Simulation summary

compound & space group & method & remark & energy of mixing from Y2AgO2 and Lu2AgO2 in the I4/mmm structure [meV/atom] \\
\hline
tetragonal YLuAgO2 & I4mm & r2SCAN-L & doubtful: it includes the strain energy of another functional's geometry & 1.484 \\